DFT results

compound & symmetry & system & method & average lattice parameter a referred to the host unit cell [Å] \\
\hline
Ge & Fd-3m & ordered alloy with Si on 1 of 32 Ge sites, neutral Ge31Si cell of symmetry I-43m & RPBE & 5.804 \\